Simulation summary

We ran r2SCAN+rVV10 on tetragonal NbAs(001) grown on tetragonal NaMgAs(001) and found that its shortest nearest-neighbour distance across the interface is 2.88 Å and its interfacial dipole is 1.44 eV.
We ran r2SCAN with spin–orbit coupling on CuYSrTe3 (space group Cmcm) (remark: The undoped crystal's own electrons and holes change the coefficient by 10 μV/K or more up to 10¹⁹ per cm³ at 900 K, and the second set's often at heavier doping and lower temperature too. Those values hang on the gap, and on giving electrons and holes the same relaxation time. r2SCAN usually makes a gap too narrow. HSE06 gives these bands a gap of 0.97 eV) and found that its Seebeck coefficient α at 300 K without doping is 114 μV/K.
We ran HSE06 with a spin-orbit shift on a GeBi2Te4/SnS van der Waals heterostructure and found that its calculated bandgap of SnS is 2.126 eV and its calculated bandgap of GeBi2Te4 is 0.532 eV.
When FeRb2IF6 (space group I4/mmm) is calculated with r2SCAN with spin–orbit coupling, the magnetocrystalline anisotropy (MCA) is -0.80 meV per magnetic atom.
We ran r2SCAN with spin–orbit coupling on WV2Te6 (space group C2/m) and found that its magnetocrystalline anisotropy constant is 0.46 MJ/m³ and its magnetocrystalline anisotropy (MCA) is 0.34 meV per magnetic atom.
When IrMgF6 (space group P312) is calculated with r²SCAN, the size of the spin moment per iridium atom with spin-orbit interaction included is 0.07 μ_B.
We ran r²SCAN on InAu6Sr2 (space group P-3m1) and found that its Au quadrupolar coupling magnitude is 129 MHz and its highest NQR transition frequency for Au is 66.0 MHz.
We ran r²SCAN on Ta3Nb3Ir2 (space group Pmm2) and found that its lowest plasmon excitation energy is 16.32 eV and its hyperbolic bandwidth is 0.00 eV.